First-principles data

Within AFQMC on cohesion (against r2SCAN), Mg2TeO5 (C2/c) is found to have an auxiliary-field quantum Monte Carlo correction to the cohesive energy of -0.05 eV atom⁻¹.
Ag1 F6 Tl1 (P-1, #2) was studied in AFQMC on cohesion (against r2SCAN), where its auxiliary-field quantum Monte Carlo correction to the cohesive energy equals -0.18 eV atom⁻¹.
paraelectric BaAl2O4 was studied in AFQMC on cohesion (against r2SCAN), where its auxiliary-field quantum Monte Carlo correction to the cohesive energy equals -0.04 eV atom⁻¹.
CsRb2P (Fm-3m) was studied in AFQMC on cohesion (against r2SCAN+rVV10), where its auxiliary-field quantum Monte Carlo correction to the cohesive energy equals -0.09 eV atom⁻¹.